## gaseous MoO(OMe)2, name: dimethoxooxomolybdenum
binary-encounter-Bethe (BEB) theory on G0W0 levels//ωB97X-D3(BJ) results
remark: not checked against measurements; a ground state's spin is unsure
total electron impact ionisation cross-section at 8 eV: 0.156 Å²
total electron impact ionisation cross-section at 10 eV: 0.616 Å²
total electron impact ionisation cross-section at 12 eV: 1.20 Å²
total electron impact ionisation cross-section at 15 eV: 2.86 Å²
total electron impact ionisation cross-section at 20 eV: 6.16 Å²
total electron impact ionisation cross-section at 30 eV: 11.0 Å²

## gaseous Co(tmeda), name: (tetramethylethylenediamine)cobalt
binary-encounter-Bethe (BEB) theory on G0W0 levels//ωB97X-D3(BJ) results
remark: not checked against measurements; a ground state's spin is unsure
total electron impact ionisation cross-section at 8 eV: 2.88 Å²
total electron impact ionisation cross-section at 10 eV: 4.38 Å²
total electron impact ionisation cross-section at 12 eV: 5.85 Å²
total electron impact ionisation cross-section at 15 eV: 8.35 Å²
total electron impact ionisation cross-section at 20 eV: 13.8 Å²
total electron impact ionisation cross-section at 30 eV: 21.9 Å²

## gaseous Ni(EtCp), name: (ethylcyclopentadienyl)nickel
binary-encounter-Bethe (BEB) theory on G0W0 levels//ωB97X-D3(BJ) results
remark: not checked against measurements
total electron impact ionisation cross-section at 8 eV: 0.226 Å²
total electron impact ionisation cross-section at 10 eV: 1.02 Å²
total electron impact ionisation cross-section at 12 eV: 1.97 Å²
total electron impact ionisation cross-section at 15 eV: 4.33 Å²
total electron impact ionisation cross-section at 20 eV: 8.85 Å²
total electron impact ionisation cross-section at 30 eV: 15.5 Å²

## gaseous MoCp2H, name: bis(cyclopentadienyl)hydridomolybdenum
binary-encounter-Bethe (BEB) theory on G0W0 levels//ωB97X-D3(BJ) results
remark: not checked against measurements
total electron impact ionisation cross-section at 8 eV: 0.745 Å²
total electron impact ionisation cross-section at 10 eV: 2.15 Å²
total electron impact ionisation cross-section at 12 eV: 4.42 Å²
total electron impact ionisation cross-section at 15 eV: 8.38 Å²
total electron impact ionisation cross-section at 20 eV: 15.1 Å²
total electron impact ionisation cross-section at 30 eV: 24.4 Å²

## gaseous Co(NMe2), name: (dimethylamido)cobalt
binary-encounter-Bethe (BEB) theory on Hartree-Fock orbitals with an ωB97M-V threshold results
remark: not checked against measurements; its ionization threshold is unsure; a ground state's spin is unsure; spin-contaminated
total electron impact ionisation cross-section at 8 eV: 0.109 Å²
total electron impact ionisation cross-section at 10 eV: 0.675 Å²
total electron impact ionisation cross-section at 12 eV: 1.25 Å²
total electron impact ionisation cross-section at 15 eV: 2.36 Å²

## gaseous Si(OMe)3, name: trimethoxosilicon
binary-encounter-Bethe (BEB) theory on G0W0 levels//ωB97X-D3(BJ) results
remark: not checked against measurements
total electron impact ionisation cross-section at 8 eV: 0.00362 Å²
total electron impact ionisation cross-section at 10 eV: 0.221 Å²
total electron impact ionisation cross-section at 12 eV: 0.592 Å²
total electron impact ionisation cross-section at 15 eV: 2.05 Å²
total electron impact ionisation cross-section at 20 eV: 5.52 Å²
total electron impact ionisation cross-section at 30 eV: 11.0 Å²

## gaseous TiCp(OMe)2, name: (cyclopentadienyl)dimethoxotitanium
binary-encounter-Bethe (BEB) theory on Hartree-Fock orbitals with an ωB97M-V threshold results
remark: not checked against measurements
total electron impact ionisation cross-section at 8 eV: 0.0929 Å²
total electron impact ionisation cross-section at 10 eV: 0.439 Å²
total electron impact ionisation cross-section at 12 eV: 1.32 Å²
total electron impact ionisation cross-section at 15 eV: 3.20 Å²
total electron impact ionisation cross-section at 20 eV: 7.57 Å²

## gaseous Mn(CO)2, name: dicarbonylmanganese
binary-encounter-Bethe (BEB) theory on G0W0 levels//ωB97X-D3(BJ) results
remark: not checked against measurements
total electron impact ionisation cross-section at 8 eV: 0.261 Å²
total electron impact ionisation cross-section at 10 eV: 0.832 Å²
total electron impact ionisation cross-section at 12 eV: 1.42 Å²
total electron impact ionisation cross-section at 15 eV: 2.22 Å²
total electron impact ionisation cross-section at 20 eV: 4.25 Å²
total electron impact ionisation cross-section at 30 eV: 7.36 Å²